Simulation summary

We ran HSE06 on Na4(SeO4)2·3H2O (Fdd2) and found that its calculated band gap Eg is 5.9 eV.